Calculated properties

## the gas-phase addition MoO2F2 + SiH4 → Mo(SiH3O)(OH)F2
transition-state theory with Eckart tunneling on CCSD(T)//ωB97X-D3(BJ) results
remark: not checked against measurements; needs a change of spin, so may be far slower; may be far slower at low pressure; a path in another spin may be far faster; its basis overbinds saddles with such heavy atoms, so the barrier is probably too low
log10 k (k in cm³ molecule⁻¹ s⁻¹, 100 °C, singlet path, high-pressure limit): -35.9
log10 k (k in cm³ molecule⁻¹ s⁻¹, 200 °C, singlet path, high-pressure limit): -31.3
log10 k (k in cm³ molecule⁻¹ s⁻¹, 300 °C, singlet path, high-pressure limit): -28.1
log10 k (k in cm³ molecule⁻¹ s⁻¹, 400 °C, singlet path, high-pressure limit): -25.9

## the gas-phase reaction HfCp2Cl2 + B(OH)(OSiH3)2 → Hf(OB(OSiH3)2)Cp2Cl + HCl, second reactant: a molecular model of boron's hydroxyl; surface modeled: silica
transition-state theory with Eckart tunneling on PW6B95-D3(BJ)//ωB97X-D3(BJ) results
remark: not checked against measurements
log₁₀[k∞(100 °C)/(cm³ molec⁻¹ s⁻¹)]: -20.1
log₁₀[k∞(200 °C)/(cm³ molec⁻¹ s⁻¹)]: -19.5
log₁₀[k∞(300 °C)/(cm³ molec⁻¹ s⁻¹)]: -19.0
log₁₀[k∞(400 °C)/(cm³ molec⁻¹ s⁻¹)]: -18.7